Calculated properties

Task: estimate the r²SCAN result for the AlN (0001̄)–Au₂Bi interface.
Answer: energy per unit interface area 1.43 J m⁻²

Task: estimate the r²SCAN result for Ru2Si on F-terminated diamond(110).
Answer: energy per unit interface area -2.96 J m⁻²